DFT results

Formula  Space group  Method  Remark  Average volume per atom [A^3/atom]
NaMn7O7F  P3m1  PBE  not the ground state  14.1